DFT results

At the ωB97M-V//ωB97X-D3(BJ) level, the gas-phase dissociation V(NtBu)H3⁺ (rearranged) → VH3⁺ (rearranged) + NtBu (remark: not checked against measurements; unsure, as CCSD(T) disagrees; spin-contaminated; lacks the spin-orbit correction) shows an E_diss at 0 K of 4.55 eV.
At the ωB97M-V//ωB97X-D3(BJ) level, the gas-phase dissociation CoCp(CO)(thf)⁺ → CoCp(thf) + CO⁺ (thf: tetrahydrofuran) (remark: not checked against measurements; the double hybrid and the other functionals disagree) shows an E_diss at 0 K of 9.64 eV.